{"formula": "bcc tantalum", "case": "Sc_Ta, 1 out of 32", "xc": "DFT (PBE)", "remark": "doubtful: it includes the strain energy of another functional's geometry", "energy of substitution [eV]": 0.88}
{"formula": "C15 HfW2", "sg": "Fd-3m", "case": "Re_W, 1 out of 16", "xc": "DFT (r2SCAN)", "energy of substitution [eV]": -0.64}
{"formula": "trigonal Nb4WCN4", "sg": "P3m1", "case": "P_N (site 2 of 4), 1 out of 16", "xc": "DFT (PBE)", "remark": "doubtful: it includes the strain energy of another functional's geometry", "energy of substitution [eV]": 2.54}
{"formula": "germanium monosulfide", "case": "Cl_S in a sheet, 1 out of 16", "xc": "DFT (PBE)", "energy of substitution [eV]": 0.60}
{"formula": "tetragonal ordered W0.5Mo0.5O3", "sg": "P4cc", "case": "vanadium-for-Mo substitution, 1 out of 4", "xc": "PET-OMAD-S (machine-learned potential)", "energy of substitution [eV]": 0.62}
{"formula": "trigonal Ge2SbGaTe5", "sg": "P3m1", "case": "Bi_Sb, 1 out of 4", "xc": "vdW-DF2", "remark": "doubtful: it includes the strain energy of another functional's geometry", "energy of substitution [eV]": -0.39}
{"formula": "monoclinic titanium trialuminide", "sg": "C2/m", "case": "Ta_Ti, 1 out of 8", "xc": "DFT (PBEsol)", "remark": "doubtful: it includes the strain energy of another functional's geometry", "energy of substitution [eV]": 0.68}
{"formula": "zinc-blende cadmium selenide", "case": "Te_Se, 1 out of 16", "xc": "MACE-MPA-0 (machine-learned potential)", "energy of substitution [eV]": 0.38}
{"formula": "trigonal TaNb2C3", "sg": "P-3m1", "case": "Ti_Nb, 1 out of 8", "xc": "rSCAN", "remark": "doubtful: it includes the strain energy of another functional's geometry", "energy of substitution [eV]": -1.06}
{"formula": "trigonal GaAl5N6", "sg": "P3m1", "case": "Se_N (site 5 of 6), 1 out of 24", "xc": "PBE+D4", "remark": "doubtful: it includes the strain energy of another functional's geometry", "energy of substitution [eV]": 4.59}
{"formula": "Ta2NbN3", "sg": "P-62m", "case": "W substituting for Nb, 1 in 6", "xc": "DFT (PBEsol)", "energy of substitution [eV]": 2.50}
{"formula": "rhombohedral Al7Te10", "sg": "R32", "case": "Si_Al (site 3 of 3), 1 out of 14", "xc": "MACE-MPA-0 (machine-learned potential)", "energy of substitution [eV]": 0.75}
{"formula": "hexagonal titanium dioxide", "sg": "P6_222", "case": "Al_Ti, 1 out of 9", "xc": "DFT (PBEsol)", "energy of substitution [eV]": 3.28}
{"formula": "trigonal ordered MoSe0.5Te1.5", "sg": "P3m1", "case": "Bi_Se, 1 out of 4", "xc": "DFT (LDA)", "remark": "doubtful: it includes the strain energy of another functional's geometry", "energy of substitution [eV]": 1.81}
{"formula": "cubic Ba2SnTiO6", "sg": "Fm-3m", "case": "Hf_Sn, 1 out of 4", "xc": "DFT (LDA)", "remark": "doubtful: it includes the strain energy of another functional's geometry", "energy of substitution [eV]": -5.75}
{"formula": "orthorhombic Ca2BiNbO6", "sg": "Amm2", "case": "La_Ca, 1 out of 8", "xc": "DFT (PBEsol)", "energy of substitution [eV]": -0.26}
{"formula": "trigonal Cu2ScGaO4", "sg": "P-3m1", "case": "Zn_Ga, 1 out of 4", "xc": "DFT (PBEsol)", "remark": "doubtful: it includes the strain energy of another functional's geometry", "energy of substitution [eV]": 1.66}
{"formula": "monoclinic ZnSiPAs", "sg": "Cc", "case": "Ga_Si, 1 out of 8", "xc": "MACE-MPA-0 (machine-learned potential)", "energy of substitution [eV]": 0.00}
{"formula": "Ti2CN", "sg": "P4/mmm", "case": "Nb substituting for Ti (next to 4 C and 2 N), 1 in 16", "xc": "DFT (r2SCAN)", "remark": "doubtful: it includes the strain energy of another functional's geometry", "energy of substitution [eV]": 1.30}
{"formula": "trigonal CoAgAl", "sg": "P3m1", "case": "Cd_Ag, 1 out of 9", "xc": "MACE-MPA-0 (machine-learned potential)", "energy of substitution [eV]": -0.27}
{"formula": "monoclinic ordered Si1.5Ge1.5N4", "sg": "Cc", "case": "Se_N (site 4 of 8), 1 out of 16", "xc": "PBEsol+D3", "remark": "doubtful: it includes the strain energy of another functional's geometry", "energy of substitution [eV]": 5.98}
{"formula": "tetragonal LuSi2NbO8", "sg": "I-4m2", "case": "Fe_Si (site 1 of 2), 1 out of 6", "xc": "DFT (r2SCAN)", "remark": "doubtful: it includes the strain energy of another functional's geometry", "energy of substitution [eV]": 6.42}
{"formula": "hexagonal WSSe", "sg": "P-6m2", "case": "Te_Se (site 2 of 2), 1 out of 16", "xc": "r2SCAN+D3(BJ)", "energy of substitution [eV]": 1.04}
{"formula": "rhombohedral manganese selenide", "sg": "R-3m", "case": "Cl_Se, 1 out of 14", "xc": "DFT (PBEsol)", "energy of substitution [eV]": 0.15}